First-principles data

At the MS2 level, SnPb<sub>3</sub>Te<sub>4</sub> (space group C2/m) (biaxial ε<sub>∥</sub> = -1%, (001) plane) shows a hole effective mass m<sub>h</sub>* harmonically averaged over directions of 0.087 m_0.